tetragonal Y5Sb4S (110) in #87, outermost layer YSb, subsurface YSb | r2SCAN+rVV10 | work function: 3.82 eV
CsCl-type HoCd (111), outermost layer Ho, subsurface Cd | r2SCAN | work function: 2.66 eV
monoclinic Y2MoCrSi2C (100) in #8, outermost layer Si, subsurface Cr | r2SCAN | work function: 4.40 eV
orthorhombic Sr2RhPdGa4 (100) in #38, outermost layer Ga, subsurface SrRh | r2SCAN | work function: 3.80 eV
orthorhombic Co5B16 (001) in #51, outermost layer B, subsurface 2 Co, a half-occupied layer of B and 2 B | r2SCAN | work function: 5.36 eV
Heusler Co2FeGe in Fm-3m, (111) surface, ending in half a plane of Fe over Co | r2SCAN | work function: 3.90 eV
monoclinic La3Y4S8 (20-1) in #12, outermost layer La2YS4, subsurface LaY3S4 | r2SCAN | work function: 2.10 eV
Y2FeGaC in P4/mmm, (110) surface, ending in 2 Y over FeGaC | r2SCAN | work function: 3.22 eV
tetragonal Nb4NiSi (100) in #124, outermost layer Ni, subsurface Nb | r2SCAN | work function: 4.25 eV
orthorhombic Zr3Fe2Si3 (001) in #63, outermost layer Zr, subsurface Fe | r2SCAN | work function: 3.58 eV
tetragonal Y5MgZn4 (100) in #123, outermost layer MgZn2 (out of MgZn4), subsurface 5 Y | r2SCAN | work function: 3.75 eV
MgCu4Sn-type YMgNi4 (111), outermost layer a half-occupied layer of Ni, subsurface Mg | r2SCAN | work function: 3.49 eV
tetragonal Sr5Ag2Zn (001) in #140, outermost layer 2 Sr, subsurface SrAg2 | r2SCAN | work function: 2.63 eV
hexagonal NdCuSi (0001) in #194, outermost layer Nd, subsurface CuSi | r2SCAN | work function: 3.29 eV
rhombohedral SrPdCuAl (10-11) in #160, outermost layer Cu, subsurface Sr | r2SCAN | work function: 3.37 eV
YPd2Sn in Fm-3m, (111) surface, ending in Y over Pd | r2SCAN | work function: 2.57 eV
rhombohedral Ca3Cu2Al7 (10-11) in #166, outermost layer a half-occupied layer of Ca, subsurface Al, Ca and Cu | r2SCAN | work function: 3.04 eV
Sc7P3 in P63mc, (10-11) surface, ending in P over 2 Sc | r2SCAN | work function: 3.32 eV
NaEuAsS4 in Ama2, (120) surface, ending in half a plane of S over half a plane of EuS2, half a plane of S and As | r2SCAN | work function: 5.07 eV
orthorhombic K6ZnBi5 (011) in #59, outermost layer KBi, subsurface K | r2SCAN+rVV10 | work function: 2.71 eV
Fe7Al12 in P-1, (010) surface, ending in Al over Fe, Al, Al and FeAl | r2SCAN | work function: 4.38 eV
GaTi4S8 in F-43m, (110) surface, ending in S (out of TiS) over half a plane of S, Ti (out of TiS), GaTi2S4, TiS, 2 S, TiS and GaTi2S4 | r2SCAN | work function: 5.04 eV
ScAu4 in I4/m, (121) surface, ending in ScAu4 over ScAu4 | r2SCAN | work function: 4.66 eV
U3Fe4Ge4 in Immm, (100) surface, ending in U3Fe4Ge4 over U3Fe4Ge4 | r2SCAN | work function: 3.87 eV